DFT results

With PET-OMAD-S (machine-learned potential), we obtain for YInGa2O6 (space group No. 164) a cell volume per atom of 12 Å³ per atom.

With r2SCAN, we obtain for KLaZr2O6 (space group No. 121) ((001) biaxial strain, ε∥ = +2.4%, ε⊥ = 0) (remark: doubtful: two programs disagree under PBEsol) an E(ε) − E(0) of 16.55 meV atom⁻¹.